Simulation summary

- PtPdTe2Se2 (space group Pm, monoclinic), neutral Pt on the Se site (PtSe) (next to 1 Pd and 2 Pt), supercell size: 24 atoms, reference: pure elements: GGA-PBE E_form 0.49 eV